Simulation summary

Q: What does DFT (PBEsol) give for NaCsS (space group P4₂/mmc, No. 131)?
A: The softest optical mode frequency at q = 0 (negative if unstable) is -105.7 1/cm, the one-third of the trace of the high-frequency dielectric tensor is 3.835 and the orientationally averaged refractive index in the long-wavelength limit is 1.958.